HSE06 gives the N(O)–N(O) pair in tetragonal rutile tin dioxide (charge +1, spin 1/2, about C1 symmetry, nucleus: Sn with 5 O at 2.05 to 2.07 Å and 1 N at 2.23 Å, 3.24 Å from the atom with the most spin) (remark: this charge is never the stable one; the isotropic part lacks core polarization) a smallest-magnitude ¹¹⁹Sn A-tensor principal component of -636 MHz, a ¹¹⁹Sn HFC tensor principal value (second largest in magnitude) of -639 MHz and a largest-magnitude ¹¹⁹Sn A-tensor principal component of -753 MHz. HSE06 gives the Liᵢ–Sn(Hf) pair in monoclinic hafnium oxide [P2₁/c, #14] (charge 0, spin 1/2, about C1 symmetry, nucleus: Sn with 6 O at 2.05 to 2.45 Å and 1 Li at 2.40 Å, part of the defect and with the most spin) (remark: this charge is never the stable one; the isotropic part lacks core polarization) a smallest-magnitude ¹¹⁹Sn A-tensor principal component of -24220 MHz, a ¹¹⁹Sn HFC tensor principal value (second largest in magnitude) of -24221 MHz and a largest-magnitude ¹¹⁹Sn A-tensor principal component of -24550 MHz.